{"compound": "Si(111) capped by a monolayer of H, one on each topmost Si", "system": "etch step (*Si)SiF3 + HF(g) → *SiH + SiF4(g) (HF breaking the last Si-Si back bond; once the site has reacted with 2 HF), cell area 1.15 nm²", "method": "r²SCAN+rVV10", "remark": "not checked against measurements", "adsorption energy before reaction (negative if bound) [eV]": -0.25, "energy of reaction between the separated reactants and the separated products [eV]": -1.73, "reaction energy to the adsorbed products, referenced to the separated reactants, excluding desorption [eV]": -2.02, "E_des of the gaseous product [eV]": 0.29}
{"compound": "a-SiO2 surface, F surface density 4.1 nm⁻²", "system": "ligand transfer F* + Hhfac → hfac* + HF, which hands hfac to a top Si atom (originally bonded to 3 O and 1 F), cell area 1.45 nm²", "method": "r²SCAN+rVV10", "remark": "not checked against measurements; one patch of a glass that a learned potential made", "adsorption energy before reaction (negative if bound) [eV]": -0.69, "energy of reaction between the separated reactants and the separated products [eV]": 0.80, "reaction energy to the adsorbed products, referenced to the separated reactants, excluding desorption [eV]": 0.43, "E_des of the gaseous product [eV]": 0.37}
{"compound": "clean Si(001) 2×1", "system": "reaction NH3(g) → NH2* + H* (dissociative adsorption; NH2 goes to the Si atom and H to the Ge atom) at neighbouring atoms of two dimers in one row (bare Si and bare Ge), surface supercell of 2.36 nm²", "method": "RPBE//r²SCAN+rVV10", "remark": "not checked against measurements; the adsorbed state is at another site", "adsorption energy before reaction (negative if bound) [eV]": -1.10}